According to GGA-PBEsol, Sn5ZnSe3Te3 [No. 156] has a calculated band gap Eg of 0.00 eV.
At the HSE level, NaScTi2O6 [No. 146] shows a cell volume per atom of 10.9 Å3/atom.
According to AM05, KHCl2 [No. 166] has a conduction-band effective mass of 0.52 m_e.
According to GGA-PBEsol, Ca4BiTe2Br [No. 66] (remark: doubtful: the gap is so narrow that the bands may be inverted) has a conduction-band effective mass of 0.25 m_e.
According to GGA-PBEsol, Sc5Co4Cu [P4/mmm] has a cell volume per atom of 14.9 Å3/atom.
According to TPSS, Cs2LiScCl6 [No. 225] has a heat of formation of -2.12 eV atom⁻¹.
At the SevenNet-0 (machine-learned potential) level, RbTlSc2Se4 [No. 187] shows an elastic modulus C44 of 16.56 GPa, a Voigt-Reuss-Hill Poisson ratio ν_VRH of 0.300, a speed of sound (longitudinal, polycrystalline) of 3.466 km/s, a transverse wave speed cT in a polycrystalline solid of 1.852 km/s and a ΘD (elastic) of 204.4 K.
According to HSE, LaCuSTe [No. 166] (at the lattice parameters of YCuSTe) has a calculated band gap Eg of 1.90 eV.
According to r²SCAN, hcp copper [No. 194] (+1.5% biaxial strain parallel to (0001)) has an out-of-plane strain ε⊥ for the (0001) orientation of -0.997 %.
According to r²SCAN, Co4AgRu5 [No. 123] (uniaxial [100] strain of +1%) (remark: doubtful) has a total energy per atom referenced to zero strain of 0.910 meV per atom and a tension-positive uniaxial stress of 1.922 GPa.
At the EAM (force field) level, Ag5Al4 [Immm] (remark: without LO-TO splitting) shows a highest optical phonon frequency at Γ of 254 cm-1.
According to LDA, La2Ni2SnSiAs2 [P4mm] has a density of states N(E) averaged over approximately EF ± 0.2 eV of 0.614 states/eV per atom.